Computed values

When the (010) surface of LiAuS2 (space group C2/m) (12.4 Å film) is calculated with DFT-HSE06, the calculated direct band gap is 1.144 eV. We ran DFT-r2SCAN on Pd at the Rh position (PdRh) in SnRhZrLi (space group F-43m, #216) (1 in 8) and found that its energy of substitution is 1.3 eV. We ran DFT-HSE06 on the (110) facet of Fe4NbHf5 (space group P4/mmm, #123) (6.6 Å film) and found that its E_vac − E_F is 4.4 eV. We ran r2SCAN+SOC on the (001) facet of Al2Pd5 (space group C2/c, #15) (7.1 Å film) (remark: doubtful: it includes the strain energy of another functional's geometry) and found that its γ_surf is 1.7 J m-2. When Cd substituting for Cu in stannite Cu2HgGeS4 (space group I-42m) (1 in 8) is calculated with SevenNet-0 (machine-learned potential), the energy of substitution is -0.3 eV. When the (10-10) facet of Sn2AuSb (space group R-3m, #166) (6.1 Å film) is calculated with DFT-r2SCAN, the E_vac − E_F is 4.3 eV. We ran AM05+U on Mn at the Co position (MnCo) in TaCoSr2O6 (space group Fm-3m, #225) (1 in 4) (remark: doubtful: the moment doesn't fit the electron count, so bands are partly filled on this k-mesh) and found that its net spin magnetization integrated over the cell is 14.55 Bohr magnetons and its highest spin moment of any atom is 3.322 Bohr magnetons. We ran SCAN on Al2GaInS6 (space group R3, #146) and found that its hole effective mass (harmonic mean over directions) is 0.661 m0. When Pt at the Ru position (PtRu) in Ru2Cl5I (space group Amm2, #38) (1 in 8) is calculated with r2SCAN+rVV10, the density of states within about 0.4 eV of the Fermi energy is 0.571 states/eV per atom. When MnW3Fe2B4 (space group Amm2) is calculated with DFT-r2SCAN (remark: doubtful: it includes the strain energy of another functional's geometry), the energy of mixing ΔE_mix (reference states: Mn2FeB2 and W2FeB2, both in space group P4/mbm) is -2.794 meV per atom. We ran r2SCAN+rVV10 on Ga substituting for Pt (next to 5 Se and 1 Te) in Ti2Pt2Se7Te (space group Pm) (1 in 4) and found that its unit-cell parameter a is 6.348 angstrom, its cell length b is 3.670 angstrom, its length of lattice vector c is 11.60 angstrom, its mean dopant–neighbour distance over the 6 closest atoms is 2.589 angstrom and its atomic volume change ΔΩ/Ω_0 is -0.280 %. When the (110) surface of TaMnFeSn (space group F-43m) (6.4 Å film) is calculated with DFT-PBEsol (remark: doubtful), the γ_surf is 2.2 J m-2. When the (100) surface of BaCu2Sb2 (space group P4/nmm) (9.3 Å film) is calculated with MS-B86bl, the E_vac − E_F is 3.6 eV. We ran DFT-PBEsol on Zr4SiC2 (space group Cmcm, #63) and found that its ΔE_f is -0.9 eV atom⁻¹. We ran DFT-HSE06 on the (11-20) surface of Rb2NaAs (space group P63/mmc) (10.8 Å film) and found that its γ_surf is 0.3 J m-2. When NiCuAl3 (space group R3m) is calculated with SevenNet-0 (machine-learned potential), the G_VRH is 28.24 GPa, the polycrystalline Young's modulus (Hill) is 78.36 GPa, the C11 is 137.5 GPa, the C12 is 91.94 GPa, the C13 is 99.67 GPa and the C33 is 210.6 GPa. When the (001) facet of Sc2Te3 (space group Fddd, #70) (12.2 Å film) is calculated with DFT (LDA), the E_vac − E_CBM is 4.6 eV. We ran WC on Al6AsP5 (space group R3) and found that its onset of the high-absorption region (α ≥ 10/μm) is 3.093 eV, its optical reflectivity at a wavelength of 589 nm is 29.91 %, its real part of the complex refractive index at 589 nm is 3.414, its extinction coefficient k at 589 nm is 0.000 and its extinction coefficient k at 193 nm is 2.677. When C at the N position (CN) (next to 3 Mo and 3 Zr) in MoZrN2 (space group Pnma, #62) (1 in 16) is calculated with TM (remark: doubtful: it includes the strain energy of another functional's geometry), the energy of substitution is 1.0 eV. When the (0001) surface of Pd3In (space group P63/mmc) (15.9 Å film) is calculated with r2SCAN+rVV10, the E_vac − E_F is 4.9 eV. When a (101) film of Cu2Al5 (about 8 Å thick, with Pt for the outermost Cu) is calculated with DFT-PBEsol, the density of states within about 0.2 eV of the Fermi energy is 0.370 states/eV per atom. When the (010) facet of Sn2AuLa5 (space group Pbam, #55) (12.8 Å film) is calculated with WC, the density of states within about 0.2 eV of the Fermi energy is 0.844 states/eV per atom. When a neutral Na vacancy defect (VNa) in IrCaNaH6 (space group F-43m, #216) (72-atom cell) is calculated with DFT-r2SCAN, the average displacement of first-nearest-neighbor atoms away from the defect site is 0.081 angstrom and the largest displacement of a host atom is 0.083 angstrom. We ran DFT-PBEsol on Ir5V (space group Cmmm, #65) and found that its lowest zone-center optical phonon frequency (negative if imaginary) is 115.2 cm⁻¹.